TaCr2 [Fd-3m], +2.25% biaxial strain in the (111) plane, other dimensions held | HSE | wavenumber of the lowest-lying optical phonon at the Brillouin zone centre (negative if imaginary) 141.1 cm^-1